When the interface of AlP with GaP (zincblende) is measured, the valence band offset is 0.55 eV (GaP's edge is the higher). HSE06 with spin–orbit coupling gives the GaP/AlP interface on AlP(001) an electron barrier from the first layer into the second of -0.531 eV, a hole barrier from the first layer into the second of 0.632 eV, a calculated first layer's gap of 2.149 eV and a calculated second layer's gap of 2.250 eV. a dielectric-dependent hybrid with spin–orbit coupling gives the SrZr0.25Ti0.75O3/KNbO3 interface on PrScO3(001) (remark: this method failed a lab check: barrier for electrons) an electron barrier from the first layer into the second of -0.674 eV.